Simulation summary

1. ThRh3 (100) (Pm-3m)/Cr (100) (Im-3m) junction: r2SCAN+rVV10 work of separation 5.41 J/m², shortest distance across 2.57 Å, contact potential 0.953 eV
2. BaO2 (001) (I4/mmm)/LaAlO3 (100) (Pm-3m) junction: r2SCAN+rVV10 work of separation 1.64 J/m², shortest distance across 1.88 Å, interface dipole -1.15 eV